First-principles data

At the PW91 level, L10 NiCu shows a calculated band gap Eg of 0.00 eV.
At the MACE-MPA-0 (machine-learned potential) level, NbW2Mo2 (010) in Fmmm, orthorhombic (6.7 Å thin film) shows a γ_surf of 2.88 J/m2.
Measurements on bulk C (diamond, Fd-3m) find a band gap of 5.45 eV (298 K). At the SCC-DFTB+LJ (tight binding) level, BC8 carbon (001) (8.9 Å film with H-terminated surfaces) shows a calculated band gap Eg of 5.16 eV.
At the DFT (PBEsol) level, WMoSi4 (110) in P4/mmm, tetragonal (4.5 Å thin film) shows a mean nearest-neighbour (NN) spacing of 2.520 Å, a film thickness t from the outermost nuclear positions of 2.610 Å and a closest atom–atom distance of 2.501 Å.